{"formula": "methylated amorphous SiO2 as a model for SiOCH, with 2.8 Si–CH3 nm⁻² and 1.4 OH nm⁻²", "case": "bis(ethylcyclopentadienyl)ruthenium adsorbed on a full inhibitor layer of hexamethyldisilazane (bound by SiMe3(NHSiMe3) + H* → SiC3H9* + SiC3H11N; 0.7 per nm²), A = 1.45 nm² per cell", "xc": "ωB97M-V//r2SCAN+rVV10", "remark": "not checked against measurements; one patch of a glass that a learned potential made; the slab may have a lower form", "molecular adsorption energy (negative if bound) [eV]": -0.83}
{"formula": "NH2/NH-terminated amorphous Si3N4 (4.3 NH2/nm², 4.3 NH/nm²)", "case": "tris(acetylacetonato)ruthenium adsorbed on a full inhibitor layer of acetic acid (bound by AcOH + NH2* → C2H3O2* + NH3; 4.3 per nm²), less one molecule per cell,, A = 1.16 nm² per cell", "xc": "optB88-vdW//r2SCAN+rVV10", "remark": "not checked against measurements; one patch of a glass that a learned potential made; the slab has a lower form", "molecular adsorption energy (negative if bound) [eV]": -1.55}